Simulation summary

SrSm2Al2O7 in I4/mmm
functional: DFT-HSE06
remark: 4f levels left out
calculated energy gap: 5.06 eV